Q: What does transition-state theory on RPBE//r²SCAN+rVV10 give for the etch step (*O)HfF3 + HF(g) → *OH + HfF4(g) (HF breaking the last Hf-O back bond; once the site has reacted with 2 HF; Hf in place of the reacting Si atom; the site also has a dative bond to *OH) on α-cristobalite SiO2(101) with 4.9 single silanols per nm² (1.63 nm² cell) (remark: r2SCAN+rVV10 missed its lab check on barriers; the products lie above the transition state; the reference surface relaxed to a lower form)?
A: The log₁₀[r(1 Torr, 250 °C)/s⁻¹] for reaction from the gas phase (r per free site) is -2.7, the log₁₀[r(1 Torr, 600 °C)/s⁻¹] for reaction from the gas phase (r per free site) is -1.0, the log base 10 of the per-second reaction rate constant of the adsorbed species at 25 °C is -2.4, the log base 10 of the per-second reaction rate constant of the adsorbed species at 250 °C is 3.6 and the log base 10 of the per-second reaction rate constant of the adsorbed species at 600 °C is 6.7.

Task: estimate the transition-state theory on RPBE//r²SCAN+rVV10 result for the etch step (*Si)2(*SiF)SiF + HF(g) → (*Si)(*SiF)SiF2 + *SiH (HF breaking the Si-Si back bond; biaxially strained by +2%) on dimerized Si(100)-(2×1) with one terminal Si-F bond per dimer atom (1.23 nm² cell) (remark: r2SCAN+rVV10 missed its lab check on barriers).
Answer: log₁₀[r(1 Torr, 25 °C)/s⁻¹] for reaction from the gas phase (r per free site) -21.2, log₁₀[r(1 Torr, 250 °C)/s⁻¹] for reaction from the gas phase (r per free site) -10.8 and log₁₀[r(1 Torr, 600 °C)/s⁻¹] for reaction from the gas phase (r per free site) -5.2